Calculated properties

formula  case  method  remark  result
Ga dangling bond (backed by two As and one O) with an added S near the Al₂O₃/cation-terminated In₀.₅Ga₀.₅As(001) interface  0.4 Å into the In0.5Ga0.5As from interface 1, the upper cation-terminated (001) face of In0.5Ga0.5As against Al2O3  TASK  one site in one model; a lower structure may be missing; the passivant also bonds to other atoms; the same calculation in HSE06 missed its lab check  ε(+1/-1) − E_VBM, In₀.₅Ga₀.₅As 0.09 eV
near-interface V_As in a pseudomorphic In₀.₅Al₀.₅As/In₀.₅Ga₀.₅As(001) heterostructure  8.1 Å into the In0.5Al0.5As from interface 2, at a site bonded to 2 Al + 2 In  HSE06  one site in one model; one charge is only metastable; includes a wider rearrangement of the stack; this method missed its lab check  ε(-1/-2) − E_VBM, In₀.₅Ga₀.₅As 1.30 eV; trap depth below the In₀.₅Ga₀.₅As conduction band edge, -1/-2 transition -0.79 eV; ε(-1/-2) − E_VBM, In₀.₅Al₀.₅As 1.53 eV; trap depth below the In₀.₅Al₀.₅As conduction band edge, -1/-2 transition -0.20 eV